Computed values

Compound & System & Functional & Remark & Mean bond distance of the stretching bonds [Å] \\
\hline
hydroxylated α-cristobalite SiO$_2$(101) (single silanols, 4.9 OH/nm²) & band of the Si-O stretch of OH bonded to Si (mixed with the motion of the slab's own bonds; 2 modes per cell) at the reacting site after the step O-H* + SiH2I2 → O-SiH2I* + HI, lateral cell size 1.6 nm² & DFT (PBEsol) & the product may have lower forms & 1.635 \\